Computed values

Q: What does DFT-LDA give for Ge3SnS2Te2 (P4/mmm) (at 0.5 GPa)?
A: The average volume per atom is 23.5 Å³/atom.

Task: estimate the PBE+D3(BJ) result for SnTiS4 (P-3m1, trigonal) (-2.4% biaxial strain parallel to (0001)).
Answer: lowest Γ-point phonon frequency excluding acoustic modes (imaginary reported as negative) 35.41 cm-1